Task: estimate the r2SCAN result for an O atom (bonded to 1 In and 2 Ga; 3.14 Å from the defect) at interstitial H (charge +1; as a hydroxyl; nearest metals In at 2.6 Å, In at 2.7 Å, Ga at 3.0 Å, Ga at 3.1 Å and Zn at 3.1 Å) in amorphous InGaZnO4 of low density (5.24 g/cm³) (remark: such values missed their lab check; a learned potential made the glass).
Answer: quadrupole coupling C_Q of ¹⁷O 4.89 MHz and field-gradient asymmetry η 0.38

Task: estimate the r2SCAN+rVV10 result for a vacuum-separated HfO2 (101) slab containing 5 cation planes and constructed from the tetragonal structure (space group P42/nmc) (indexing cell 3.6 Å × 3.6 Å × 5.2 Å, HCl uptake of 1 per 45 Å² per side) (remark: not checked against measurements; sensitive to the arrangement of H).
Answer: magnitude of the difference between its faces' vacuum levels 0.00 eV and change in ionisation energy from the bare film (from the bulk band edge, mean of both faces) 0.45 eV

Task: estimate the transition-state theory on HSE06-D3(BJ)//r2SCAN+rVV10 result for tetrakis(ethylmethylamido)hafnium adsorbed on a full inhibitor layer of bis(dimethylamino)dimethylsilane (bound by SiMe2(NMe2)2 + H* → SiC4H12N* + C2H7N; 2.1 per nm²), less one molecule per cell, on amorphous SiO2 with 4.1 OH per 100 Å² of surface (1.45 nm² surface unit cell) (remark: not checked against measurements; one patch of a glass that a learned potential made; the reference layer relaxed to a lower form; the slab has a lower form; with estimated vibrations).
Answer: Arrhenius activation energy of molecular desorption (250 °C) 0.90 eV, log10 of the rate constant of molecular desorption in s⁻¹ (150 °C) 9.7 and log10 of the rate constant of molecular desorption in s⁻¹ (250 °C) 11.8

Task: estimate the rev-vdW-DF2//r2SCAN+rVV10 result for the reaction Ru(C6H6)(chd) → Ru(chd)* + C6H6* (Ru(C6H6)(chd) = (benzene)(1,3-cyclohexadiene)ruthenium) on clean ruthenium (0001) surface (1.01 nm² surface unit cell) (remark: r2SCAN+rVV10 missed its lab check on barriers; a higher saddle may lie on the way; crowded by its periodic images; the saddle covers only part of the step).
Answer: transition-state energy (relative to the separated reactants) -2.56 eV